With r²SCAN, we obtain for cesium magnesium aluminum telluride (CsMg6Al5Te14) [P1] an atomic volume of 34.4 Å^3/atom.
With HSE, we obtain for pyrochlore Lu2O7Ti2 a computed energy gap of 4.43 eV.
Calculations on mercury zinc selenide (HgZnSe2) [Pna21] with r²SCAN yield a magnetic moment of 0.00 μB per atom.
With Boltzmann equation in PET-MAD, on a structure that the potential relaxed and DFT didn't, with Cu's mass set to 149, we obtain for Cu13Mg3Co7Pt3O26 [R3] (temperature: 300, grain: 50, mass of: Cu, mass: 149.0) a MLIP-BTE ⟨κl⟩ at 300 K with one element assigned a different mass of 22.25 W m⁻¹ K⁻¹, a largest principal value of the MLIP-BTE lattice thermal conductivity tensor at 300 K after mass substitution on one element of 33.65 W m⁻¹ K⁻¹, a smallest principal value of the MLIP-based BTE lattice thermal conductivity tensor at 300 K with the mass of one element artificially altered of 16.56 W m⁻¹ K⁻¹, a MLIP-BTE phonon thermal conductivity anisotropy factor (highest/lowest direction) at 300 K with one element's atomic mass modified of 2.03, an average κL at 300 K without isotope scattering (MLIP, BTE, one element's mass altered) of 22.97 W m⁻¹ K⁻¹ and an average phonon linewidth-to-frequency ratio at 300 K from the Boltzmann transport equation using a machine-learned potential with the mass of one element altered of 0.83 %.
With r²SCAN, we obtain for Hf4N2O5 [I4cm] an atomic volume of 11.7 Å^3/atom.
Calculations on CN2OY4 [R-3m] with GGA-PBEsol yield a computed energy gap of 0.00 eV.
With r²SCAN, we obtain for intermetallic MgZr [Pm-3m] a formation energy per atom of 0.08 eV atom⁻¹.
With r²SCAN, we obtain for intermetallic Sc2Fe [P-1] a bulk elastic modulus of 69 GPa.
With a thermal average over PBEsol's bands (fitted to HSE06's, with spin-orbit coupling), we obtain for TiO2 [Pmmn] (carriers: both) a m*_cond (electrons, HSE06 bands) of 1.919 m_0.
Calculations on B24H4La3Sr2 [I4/mmm] with r2SCAN, for the best-conducting or the mean polarisation yield a first plasmon energy Ep (best-conducting or mean polarisation) of 1.56 eV.
With r²SCAN, we obtain for FMg3N3Nb [Pm-3m] a bulk elastic modulus of 196 GPa.
Calculations on the O12Si3W2 (001) surface [Pbcn] with r²SCAN yield a surface energy per unit area of 0.92 J m-2.